First-principles data

[r2SCAN] Cs2HgO2 (I4/mmm, No. 139): G = 10 GPa, elastic modulus = 25 GPa
[r2SCAN] ZrNbO4 (P-1, No. 2): site magnetic moment (max.) = 0.41 μB, magnetisation μ0M = 0.00 T, ferromagnetic stabilization energy relative to the lowest competing magnetic order = -6 meV per magnetic atom
[r2SCAN] Lu2RuO5 (P42/m, No. 84) (remark: the magnetic order is undecided): magnetic moment = 0.12 Bohr magnetons per atom
[r2SCAN] LaGe3N5 (P21/c, No. 14): theoretical direct gap Eg^dir = 2.66 eV
[r2SCAN] Mn2CoZn (P42/mnm, No. 136): current spin polarization along the optimal direction = 41 %, largest altermagnetic splitting between spin-up and spin-down bands = 0.44 eV, mean altermagnetic spin-splitting energy ⟨ΔE⟩ = 0.049 eV, energy by which the lowest altermagnetic ordering is favored over its best non-AM competitor = 48.1 meV per magnetic atom
[r2SCAN] La2MoO5 (P4/m, No. 83): B0 = 140 GPa
[r2SCAN+rVV10] Co3Al2 (I4/mmm, No. 139): cell volume per atom = 11.4 Å³/atom
[r2SCAN] Nb2PdSn2 (Pmna, No. 53): E_form = -0.26 eV atom⁻¹